Computed values

BaSrAlTaO6 in F-43m | r2SCAN meta-GGA | bulk modulus 183 GPa
Zr3Al3C5 in P63/mmc, chlorine in an interstitial position | r2SCAN meta-GGA | effective volume of one added chlorine atom 134.4 Å^3 | change in total cell magnetisation on addition of one chlorine atom 0.00 μB